Computed values

BaCuAgVS4 in C2 by WC => near-Fermi-level density of states (DOS, window half-width ≈ 0.4 eV) 0.314 states/eV per atom, spin polarization near EF 94.05 %, maximum atom-resolved spin moment 1.095 μB
Mn4Ni4BiSb3 in P-43m by PBEsol => near-Fermi-level density of states (DOS, window half-width ≈ 0.4 eV) 0.284 states/eV per atom, arithmetic mean of the Voigt and Reuss shear moduli 52.22 GPa, Hill-averaged Young's modulus 137.2 GPa, stiffness matrix element C11 186.6 GPa, stiffness matrix element C12 91.09 GPa, stiffness matrix element C44 55.41 GPa